| formula | system | method | remark | result |
|---|---|---|---|---|
| TiN(100) (clean surface) | reaction Mo(cht)(CO)3 → Mo(cht)(CO)2* + CO* (Mo(cht)(CO)3 = tricarbonyl(cycloheptatriene)molybdenum), 1.16 nm² surface unit cell | optB88-vdW//r2SCAN+rVV10 | r2SCAN+rVV10 missed its lab check on barriers | ΔE‡ relative to the separated reactants -0.85 eV |
| bare Cu(111) slab | reaction Ru(dmbd)(CO)3 → Ru(dmbd)(CO)2* + CO* (Ru(dmbd)(CO)3 = tricarbonyl(2,3-dimethylbutadiene)ruthenium) at a full inhibitor layer of acetylacetone (enol) (bound by Hacac → C5H7O2* + ½ H2; 2.7 per nm²), 1.48 nm² surface unit cell | rev-vdW-DF2//r2SCAN+rVV10 | not checked against measurements; the inhibitors move aside, over an unknown barrier | ΔE‡ relative to the separated reactants 0.92 eV; activation barrier from the adsorbed state 1.38 eV; ΔE_rxn (separated reactants → adsorbed products) 0.83 eV |